Simulation summary

AgBiTi2O6 [R3] by DFT-r2SCAN => formation energy -2.32 eV atom⁻¹
Al20Si4P15 [I-4m2] by DFT-r2SCAN => formation energy -0.51 eV atom⁻¹
CdSiSe2S [C2221] by DFT-r2SCAN => formation energy -0.67 eV atom⁻¹
KY4Bi2Te3 [R-3m] by r2SCAN+rVV10 => formation energy -1.44 eV atom⁻¹